crystal  symmetry  case  functional  remark  result
amorphous In-Zn oxide (In:Zn = 2:1)  -  O atom (bonded to 3 In; 3.12 Å from the defect) at two interstitial H from a split H2 (charge 0; as one H on metal and a hydroxyl; the metals nearest to either H are Zn at 1.6 Å, Zn at 2.4 Å, In at 2.5 Å, Zn at 2.6 Å and In at 2.7 Å)  HSE06 on r2SCAN geometries  such values missed their lab check; a learned potential made the glass  oxygen-17 quadrupolar coupling C_Q 4.57 MHz
sulfur-vacancy–hydrogen complex near the interface of amorphous-HfO2-capped monolayer WS2  -  within 1L WS2, 1.5 Å away from interface no. 1  HSE06+D3(BJ)  one site in one model; this method missed its lab check  A_iso(183W) of the atom with the highest spin population, q = -2 -26.9 MHz
In-Ga-Zn oxide (amorphous, 2:1:1 metal atomic ratio)  -  O atom (neighbours Ga at 1.84 Å (which has 5 O), Zn at 1.87 Å (4 O), Zn at 1.89 Å (4 O)), defect-free, melt-quenched sample 6, broadened by 1 eV, energy scale aligned to the experimental peak of ZnO  r2SCAN with half a core hole  not checked against measurements; a learned potential made the glass  O K-edge absorption intensity at the top of peak 1 of 4 (as a cross section) 1.08 Mb; σ_peak (O K-edge, 2nd of 4 peaks) 1.02 Mb; O K-edge absorption cross section at the 3rd of 4 peaks 0.66 Mb; oxygen K-edge X-ray absorption cross section at peak 4 of 4 0.51 Mb
the reaction Si2H6* → SiH3SiH2* + H* on Ru/Si-terminated CsCl-type RuSi(110) precovered with 3.1 PF3 per nm²  -  0.97 nm² cell  harmonic transition-state theory on r2SCAN+rVV10//rev-vdW-DF2  the same calculation in rev-vdW-DF2 missed its lab check on clean surfaces' barriers  log10 γ (reaction probability per gas-phase collision with the surface, no blocking by the layer, 300 °C) 0.0
OSG network (SiCOH) of composition Si32C16O48H32 whose bridging units are 25% CH2  -  reaction Si-O + H2S → Si-SH + H-O of one molecule with one Si-O bond, attack at the Si of one SiO3C1 unit, 1.62 Å bond taken as typical, leaving O shared by 2 Si with a bridging angle of 133°  r2SCAN+rVV10  this method missed its lab check on reaction energies; the glass is a bond-switching model; the attacked bond doesn't fully break  reaction free energy (25 °C, 1 bar of each gas) 2.39 eV; reaction free energy (400 °C, 1 bar of each gas) 3.03 eV; reaction free energy (900 °C, 1 bar of each gas) 3.84 eV
amorphous GeS2  -  one HF molecule, at one cell's lowest site, centred 3.04 Å from the nearest atom of the undisturbed glass, closest contacts H to S 2.14 Å and H to Ge 3.05 Å  PBE0-D3(BJ) on r2SCAN+rVV10 geometries  not checked against measurements; a learned potential made the glass  incorporation energy E_inc (free-gas reference, negative means bound) -0.41 eV
Si0.5Ge0.5(100)-(2×1), with one H on each dimer atom, then modified (added HCl: 0.8 per nm²)  -  recoil ejection of H from the surface, kick along the outward normal to the H atom, which has 1 H-Ge bond to the surface and lies 0.41 Å below the highest atom, 1.22 nm² cell at 0 K  r2SCAN molecular dynamics  not checked against measurements  estimated kinetic energy remaining in the outward motion of H once free of the surface, given a recoil of 3.327 eV 0.09 eV; estimated kinetic energy remaining in the outward motion of H once free of the surface, given a recoil of 4.751 eV 1.54 eV
dissociation of adsorbed CH into adsorbed C and H atoms on the Al/Ru-terminated RuAl(110) surface  -  -  rev-vdW-DF2  this method missed its lab check  ETS − EIS, with the adsorbed reactant as initial state 0.95 eV
single In adatom at a close-packed step of Ag(100)  -  -  DFT-PBEsol  -  energy change on moving from the terrace to the foot of the step -0.312 eV
thermal ALD of NiSi on Ni/Si-terminated NiSi(010) (axes b < a < c) from Ni(CH2CHCH2)Cp, then SiH3Cl  -  doses: 10 Pa for 2 s then 100 Pa for 10 s, with 5 s purges  a mean-field microkinetic model on optB88-vdW//rev-vdW-DF2 (worse than guessing on published processes)  this model missed its lab check; growth from the precursor alone may be false; the precursor already loosens a ligand as it lands; the model has no sink for the precursor's carbon, so any that stays limits growth; no sign that the precursor is stable; some by-products' volatility is assumed; saturation is unsure, as dense layers rebuild the surface; near this end, the cycles swing, perhaps falsely, and their mean is taken  upper bound of the ALD temperature window, 50–400 °C scan 50 °C
Ni2AuSn4  R-3m  -  DFT (r2SCAN)  not checked against measurements  AFS (sum of spin-up and spin-down) 23.6 Å⁻²; average carrier speed at the Fermi level 8.94 ×10⁵ m/s; N(EF) 0.361 states/(eV atom)
the transition state of the gas-phase oxidative addition RhCl(CO) + HBr → RhHBrCl(CO)  -  triplet path  ωB97X-D3(BJ)  -  imaginary frequency ν‡ (absolute value) 507 cm-1; Hirshfeld fragment charge (first reactant) 0.10 e; spin density summed over the first reactant's atoms 1.83